Task: estimate the r²SCAN result for Cr3Si-type Nb3Rh.
Answer: E_f -0.3 eV/atom

Q: What does r²SCAN+U give for KCaPuBr6 in P-31c?
A: The E_f is -2.1 eV/atom.

Q: What does r²SCAN+rVV10 give for C6H18B10O2 in P-1, No. 2?
A: The E_f is -0.3 eV/atom.

Q: What does r²SCAN+rVV10 give for Ba2BN2Br in R-3m, No. 166?
A: The E_f is -1.6 eV/atom.

Q: What does r²SCAN give for La2RhCuAu in P2_1/m, No. 11?
A: The E_f is -0.6 eV/atom.

Q: What does r²SCAN give for Cs2RbCdF5 in Immm, No. 71?
A: The E_f is -2.8 eV/atom.

Q: What does r²SCAN give for hcp caesium?
A: The E_f is 0.0 eV/atom.

Q: What does r²SCAN give for Ta6Mo5Fe in Immm, No. 71?
A: The E_f is -0.2 eV/atom.